Calculated properties

r²SCAN run on monoclinic HfO2 [P21/c], S on O's site next to interstitial H, on the O site with 3 Hf neighbours at a mean 2.08 Å, net spin 0 μB at charge +3 and 1 μB at charge +2 (remark: it has rearranged away from the named sites; one charge is never the lowest (negative U); the host also self-traps holes; such barriers missed their lab check, and real ones can be far lower) finished: classical h⁺ capture barrier (CCD curve crossing, q_initial = +2) = 0.10 eV, non-radiative hole-capture barrier by Marcus theory, starting from charge state +2 = 0.06 eV
HISS run on beta-Ga₂O₃, Ga-site K, 4-fold O-coordinated Ga site, mean distance 1.84 Å, total magnetic moment 4 μB for q = +2 and 3 μB for q = +1, metastable configuration for q = +1 (remark: the same atoms are lower as another defect; the spin is unsure; from an extrapolated curve; such barriers missed their lab check, and real ones can be far lower) finished: classical barrier to electron trapping by the defect in charge state +2, from configuration-coordinate curves = 1.77 eV
HSE06 run on HfZrO4 [Pc], Ta on Hf's site, net spin 1 μB at charge -2 and 0 μB at charge -3 (remark: one charge is never the lowest (negative U); the carrier changes its orbital on the way; from an extrapolated curve; such barriers missed their lab check, and real ones can be far lower) finished: classical barrier to electron trapping by the defect in charge state -2, from configuration-coordinate curves = 0.17 eV
DD-r2SCAN run on monoclinic ZrO2 [P21/c], Cu on Zr's site, net spin 2 μB at charge +1 and 1 μB at charge 0 (remark: the same atoms are lower as another defect; the host also self-traps holes; from an extrapolated curve; such barriers missed their lab check, and real ones can be far lower) finished: classical h⁺ capture barrier (CCD curve crossing, q_initial = 0) = 0.01 eV, non-radiative hole-capture barrier by Marcus theory, starting from charge state 0 = 0.01 eV
HSE06 run on rutile TiO2 [P42/mnm], Co on Ti's site, net spin 4 μB at charge -1 and 3 μB at charge -2 (remark: the spin is unsure; depends on the cell's size; such barriers missed their lab check, and real ones can be far lower) finished: classical barrier to electron trapping by the defect in charge state -1, from configuration-coordinate curves = 0.62 eV, electron capture barrier from Marcus theory (initial charge state -1) = 0.52 eV
HISS run on hexagonal GaN, pair made of N-site P and a N monovacancy, total magnetization (μB): 1 for q = 0, 0 for q = -1 (remark: such barriers missed their lab check, and real ones can be far lower) finished: classical barrier to electron trapping by the defect in charge state 0, from configuration-coordinate curves = 0.00 eV, electron capture barrier from Marcus theory (initial charge state 0) = 0.00 eV, non-radiative hole-capture barrier by Marcus theory, starting from charge state -1 = 1.96 eV
HISS run on C [Fd3̄m, cubic], substitutional Au, total magnetization (μB): 1 for q = +2, 2 for q = +1 (remark: the spin is unsure; from an extrapolated curve; such barriers missed their lab check, and real ones can be far lower) finished: classical h⁺ capture barrier (CCD curve crossing, q_initial = +1) = 0.33 eV
HISS run on quartz-type GeO₂, Ge monovacancy, total magnetization (μB): 1 for q = -3, 0 for q = -4 (remark: one charge is never the lowest (negative U); an unsure charge correction; one vibration describes it poorly; such barriers missed their lab check, and real ones can be far lower) finished: classical barrier to electron trapping by the defect in charge state -3, from configuration-coordinate curves = 0.03 eV, electron capture barrier from Marcus theory (initial charge state -3) = 0.01 eV, non-radiative hole-capture barrier by Marcus theory, starting from charge state -4 = 0.99 eV
DD-r2SCAN run on α-quartz SiO₂ [P3₂21, trigonal], pair made of an O monovacancy and an O monovacancy, μ_tot(q = +1) = 1 μB, μ_tot(q = 0) = 0 μB, q = +1 in a metastable atomic configuration (remark: one charge is never the lowest (negative U); from an extrapolated curve; such barriers missed their lab check, and real ones can be far lower) finished: classical h⁺ capture barrier (CCD curve crossing, q_initial = 0) = 0.36 eV
DD-r2SCAN run on diamond cubic Si [Fd3̄m, cubic], pair made of substitutional N and an interstitial O atom, total magnetization (μB): 0 for q = +1, 1 for q = 0 (remark: one vibration describes it poorly; such barriers missed their lab check, and real ones can be far lower) finished: classical h⁺ capture barrier (CCD curve crossing, q_initial = 0) = 0.03 eV
HISS run on rutile SnO2 [P42/mnm], Co on Sn's site, net spin 1 μB at charge 0 and 2 μB at charge -1, in a metastable form at charge -1 (remark: a lower electronic state was found; from an extrapolated curve; such barriers missed their lab check, and real ones can be far lower) finished: classical barrier to electron trapping by the defect in charge state 0, from configuration-coordinate curves = 0.36 eV
HSE06 run on 4H-SiC, pair made of C-site S and a native C interstitial, C(h) site, total magnetization 0 μ_B (q = 0) and 1 μ_B (q = -1) (remark: it has rearranged away from the named sites; such barriers missed their lab check, and real ones can be far lower) finished: classical barrier to electron trapping by the defect in charge state 0, from configuration-coordinate curves = 0.07 eV
DD-r2SCAN run on wurtzite AlN [P63mc], Ti on Al's site next to interstitial H, net spin 0 μB at charge +2 and 1 μB at charge +1, in a metastable form at charge +2 (remark: one charge is never the lowest (negative U); the pair isn't bound at some charges; from an extrapolated curve; such barriers missed their lab check, and real ones can be far lower) finished: classical barrier to electron trapping by the defect in charge state +2, from configuration-coordinate curves = 2.42 eV
DD-r2SCAN run on zinc-blende ZnSe [F-43m], Ge on Zn's site, net spin 1 μB at charge +1 and 0 μB at charge 0 (remark: from an extrapolated curve; such barriers missed their lab check, and real ones can be far lower) finished: classical barrier to electron trapping by the defect in charge state +1, from configuration-coordinate curves = 0.41 eV
HSE06 run on zinc-blende GaAs [F-43m], interstitial Au, net spin 1 μB at charge 0 and 0 μB at charge -1, in a metastable form at charge -1 (remark: one charge is never the lowest (negative U); such barriers missed their lab check, and real ones can be far lower) finished: classical barrier to electron trapping by the defect in charge state 0, from configuration-coordinate curves = 0.00 eV, electron capture barrier from Marcus theory (initial charge state 0) = 0.00 eV
DD-r2SCAN run on c-In₂O₃, In-site Hg, 6-fold O-coordinated In site, mean distance 2.19 Å, total magnetic moment 0 μB for q = +1 and 1 μB for q = 0 (remark: a lower electronic state was found; the host also self-traps holes; such barriers missed their lab check, and real ones can be far lower) finished: classical h⁺ capture barrier (CCD curve crossing, q_initial = 0) = 0.05 eV, non-radiative hole-capture barrier by Marcus theory, starting from charge state 0 = 0.01 eV
r²SCAN run on cubic Y2O3 [Ia-3], Sb on Y's site, on the Y site with 6 O neighbours at a mean 2.28 Å, net spin 0 μB at charge 0 and 1 μB at charge -1, in a metastable form at charge 0 (remark: one charge is never the lowest (negative U); one vibration describes it poorly; the host also self-traps holes; such barriers missed their lab check, and real ones can be far lower) finished: classical h⁺ capture barrier (CCD curve crossing, q_initial = -1) = 1.47 eV
r²SCAN run on diamond-cubic Ge [Fd3̄m, cubic], pair made of substitutional Bi and substitutional C, total magnetization (μB): 1 for q = 0, 0 for q = -1 (remark: one charge would lose its carrier to a band; such barriers missed their lab check, and real ones can be far lower) finished: classical barrier to electron trapping by the defect in charge state 0, from configuration-coordinate curves = 0.02 eV
DD-r2SCAN run on beta-Si₃N₄, pair made of Si-site C and Si-site Ge, total magnetization (μB): 1 for q = -1, 0 for q = -2 (remark: such barriers missed their lab check, and real ones can be far lower) finished: classical barrier to electron trapping by the defect in charge state -1, from configuration-coordinate curves = 0.16 eV, electron capture barrier from Marcus theory (initial charge state -1) = 0.01 eV, non-radiative hole-capture barrier by Marcus theory, starting from charge state -2 = 1.29 eV
DD-r2SCAN run on wurtzite ZnO [P63mc], Sb on Zn's site, net spin 0 μB at charge +3 and 1 μB at charge +2, in a metastable form at charge +2 (remark: one charge is never the lowest (negative U); such barriers missed their lab check, and real ones can be far lower) finished: classical h⁺ capture barrier (CCD curve crossing, q_initial = +2) = 0.26 eV
HSE06 run on alpha-Al₂O₃, Al-site Hg, total magnetization (μB): 1 for q = -2, 0 for q = -3 (remark: such barriers missed their lab check, and real ones can be far lower) finished: classical barrier to electron trapping by the defect in charge state -2, from configuration-coordinate curves = 0.07 eV, electron capture barrier from Marcus theory (initial charge state -2) = 0.07 eV
HISS run on zinc-blende InP [F-43m], Rh on In's site, net spin 2 μB at charge 0 and 3 μB at charge -1 (remark: the spin is unsure; such barriers missed their lab check, and real ones can be far lower) finished: classical barrier to electron trapping by the defect in charge state 0, from configuration-coordinate curves = 0.57 eV, electron capture barrier from Marcus theory (initial charge state 0) = 0.58 eV, non-radiative hole-capture barrier by Marcus theory, starting from charge state -1 = 0.28 eV
HISS run on MgO [Fm-3m], N on O's site, net spin 0 μB at charge +3 and 1 μB at charge +2 (remark: it has rearranged away from the named sites; a lower electronic state was found; one charge is never the lowest (negative U); the carrier changes its orbital on the way; one vibration describes it poorly; from an extrapolated curve; such barriers missed their lab check, and real ones can be far lower) finished: classical barrier to electron trapping by the defect in charge state +3, from configuration-coordinate curves = 0.22 eV
HISS run on sinoite (Si₂N₂O), Si-site Cu, total magnetization (μB): 1 for q = -2, 0 for q = -3 (remark: such barriers missed their lab check, and real ones can be far lower) finished: classical barrier to electron trapping by the defect in charge state -2, from configuration-coordinate curves = 0.08 eV, electron capture barrier from Marcus theory (initial charge state -2) = 0.05 eV